Simulation summary

compound, space group, theory, remark, result
CaCTeO5, "Pbca, #61", r2SCAN meta-GGA, -, elastic constant (C44) 31.8 GPa; elastic constant (C55) 40.6 GPa; elastic constant (C66) 40.9 GPa
Ag2Cu9La, "R-3m, #166", r2SCAN meta-GGA, -, elastic constant (C11) 171 GPa; elastic constant (C12) 91.5 GPa; elastic constant (C13) 88.9 GPa; elastic constant (C33) 193 GPa; elastic constant (C44) 46.9 GPa; elastic constant (C14) 4.2 GPa
In4Ba3Ge4, "Immm, #71", r2SCAN meta-GGA, elastically unstable, elastic constant (C44) -6.3 GPa; elastic constant (C55) 6.1 GPa; elastic constant (C66) 16.3 GPa
Sm4Ge3S12, "R3c, #161", r2SCAN meta-GGA, -, elastic constant (C11) 70.5 GPa; elastic constant (C12) 56.1 GPa; elastic constant (C13) 39.7 GPa; elastic constant (C33) 105 GPa; elastic constant (C44) 22.3 GPa; elastic constant (C14) 6.8 GPa
Cr2Co3Ir3, Pm, r2SCAN meta-GGA, -, elastic constant (C44) 115 GPa; elastic constant (C55) 120 GPa; elastic constant (C66) 102 GPa; elastic constant (C15) 4.8 GPa; elastic constant (C25) -1.3 GPa; elastic constant (C35) -25.2 GPa
Ga3V2, "P4/m, #83", r2SCAN meta-GGA, -, elastic constant (C16) -26.7 GPa
BaSe3, "Pc, #7", r2SCAN+rVV10, -, elastic constant (C46) 3.5 GPa
CrP2S7, "C2, #5", r2SCAN+rVV10, -, elastic constant (C46) -0.2 GPa
Al2Pd4La3, "C2/m, #12", r2SCAN meta-GGA, -, elastic constant (C11) 108 GPa; elastic constant (C12) 72.0 GPa; elastic constant (C13) 66.0 GPa; elastic constant (C22) 132 GPa; elastic constant (C23) 69.5 GPa; elastic constant (C33) 113 GPa
KCN, "Cc, #9", r2SCAN meta-GGA, -, elastic constant (C11) 23.1 GPa; elastic constant (C12) 11.0 GPa; elastic constant (C13) 10.3 GPa; elastic constant (C22) 23.8 GPa; elastic constant (C23) 20.8 GPa; elastic constant (C33) 21.4 GPa
Hf4C2Bi, "R-3m, #166", r2SCAN meta-GGA, -, elastic constant (C11) 258 GPa; elastic constant (C12) 89.8 GPa; elastic constant (C13) 77.2 GPa; elastic constant (C33) 232 GPa; elastic constant (C44) 39.5 GPa; elastic constant (C14) 19.5 GPa
C2H14CuF8N2O4V2, "P-1, #2", r2SCAN+U+rVV10, -, elastic constant (C45) 5.2 GPa; elastic constant (C46) -1.8 GPa; elastic constant (C56) -0.6 GPa